Computed values

| Crystal | Symmetry | System | Theory | Remark | Electron effective mass [m_e] |
|---|---|---|---|---|---|
| Mg3Zn3S2Se4 | P3m1, No. 156 | at 1 GPa | r2SCAN | - | 0.19 |
| MgCu2SiSSe3 | Cm, No. 8 | -1.6% biaxial strain in the (001) plane | r2SCAN | - | 0.19 |
| CdZnSnSe4 | I-4, No. 82 | - | TPSS | - | 0.13 |
| SrPbPCl | Pmm2, No. 25 | - | rVV10 | doubtful | 0.73 |
| Ba3SnO5 | P-43m, No. 215 | on the lattice of Ba3GeO5 | LDA | - | 0.41 |
| C2H6Zn | P21/c, No. 14 | at 2 GPa | r²SCAN+D3(BJ) | - | 0.94 |
| MgHgGe2P4 | I-4, No. 82 | +2.4% uniaxial strain along [001] | PBEsol | - | 0.09 |
| Ca2AlNbO6 | Fm-3m, No. 225 | - | HSE06 | - | 0.82 |
| RbYIn2Br6 | R3, No. 146 | on the lattice of RbYIn2Cl6 | PBEsol | - | 1.81 |
| Ba2LiO2F | R-3m, No. 166 | - | TASK | - | 0.67 |
| GeSiO4 | P-421m, No. 113 | +0.8% biaxial strain in the (001) plane | r2SCAN | - | 0.37 |
| zinc aluminate spinel | Fd-3m, No. 227 | +2.4% biaxial strain in the (111) plane | HSE06 | - | 0.35 |